Calculated properties

CuAu-type GaInP₂ by PBE+D3 -> average volume per atom 23.3 Å³/atom
Zr₂PbSnO₆ (space group Pmm2, no. 25) by GGA-PBEsol -> CBM effective mass 0.35 m₀
Zn₂GeS₃ (space group P3m1, no. 156) by rev-vdW-DF2 -> average volume per atom 22.2 Å³/atom
Ag₂BaSe₂ (space group I4/mmm, no. 139), -2% isotropic strain within the (001) plane by WC -> calculated minimum direct energy gap 0.663 eV
PbGe (space group F-43m), on the lattice of SnGe by AM05 -> N(E) within ~0.2 eV of E_F 0.123 states/eV per atom
ZnCdTe₂ (space group Cm, no. 8), biaxially strained by +3% in the (001) plane, cell otherwise fixed by GGA-PBEsol -> directionally averaged hole effective mass (harmonic mean) 0.183 m₀, strain energy E_s 15.25 meV per atom, mean in-plane stress (negative in compression) 2.609 GPa
AlCoIrTi (space group P4mm, no. 99) by GGA-PBEsol -> cell length a 3.005 Å, c 5.782 Å, crystallographic density D_x 10.37 g/cm^3, nearest-neighbor distance averaged over all atoms 2.537 Å
BiLa₂MgO₆ (space group R3̄, no. 148), at 8 gigapascals by r²SCAN -> N(E) within ~0.2 eV of E_F 0.428 states/eV per atom